When trigonal C4Ge2HfTi (#156) is calculated with HSE (remark: without LO-TO splitting), the maximum zone-center phonon frequency (no LO-TO splitting) is 775 cm^-1.